Computed values

Compound	Space group	Method	Remark	Top optical phonon [cm⁻¹]
SrLa₂Se₂F₄	I4/mmm, no. 139	PBEsol	without LO-TO splitting	368
Cd4ZnHgSe6	P1	SevenNet-0+D3(BJ) (machine-learned potential)	without LO-TO splitting	197
Na₂HgSnS₂Te₂	Fmm2, no. 42	PET-MAD-S 1.6 (machine-learned potential)	without LO-TO splitting	311
Ta₄V₃CrFe₄	P2/m, no. 10	PBEsol	without LO-TO splitting	380
Ti3NbB4	R-3m	PET-OMat-S (machine-learned potential)	without LO-TO splitting	603
RbLi₂LaCl₆	R3̄, no. 148	PBEsol	without LO-TO splitting	298
Au₆In₂Sb	C2/m, no. 12	PBEsol	without LO-TO splitting	149
Ba₄AsTe₃	Pm3̄m, no. 221	PBEsol	without LO-TO splitting	117
Ta₂Co₉Ni	P4/mmm, no. 123	SevenNet-0 (machine-learned potential)	without LO-TO splitting	247
CsLiHgTe₂	I4̄m2, no. 119	AM05	without LO-TO splitting	282
ZrHf2N	P4/nmm	HSE06	without LO-TO splitting	512
ZnInSnN₃	Cc, no. 9	PET-OMAD-S (machine-learned potential)	without LO-TO splitting	626